Simulation summary

Crystal; Space group; Method; Remark; Energy relative to the composition-weighted average of ZrTaSi and TiTaSi in their I4/mmm forms [meV/atom]
ordered Zr0.5Ti0.5TaSi; I4mm; DFT-r2SCAN; doubtful: the cell and its end members may not have kept one structure; 16.71